crystal	symmetry	system	method	work function Φ [eV]
Ta2Co2AlSb	I-42d	(110) surface, ending in Ta2Co2AlSb over Ta2Co2AlSb	r2SCAN meta-GGA	4.34
rhombohedral Y<sub>3</sub>IrO<sub>6</sub>	R-3	(10-11) surface, outermost layer a half layer of Ir, subsurface O and O	r2SCAN meta-GGA	5.08
hexagonal Zr<sub>5</sub>Pb<sub>3</sub>S	P6<sub>3</sub>/mcm	(0001) surface, outermost layer Zr<sub>2</sub>S, subsurface Zr<sub>3</sub>Pb<sub>3</sub>	r2SCAN meta-GGA	2.99
tetragonal NbSiP	P4/nmm	(1 0 1) surface, outermost layer P, subsurface Si	r2SCAN meta-GGA	5.09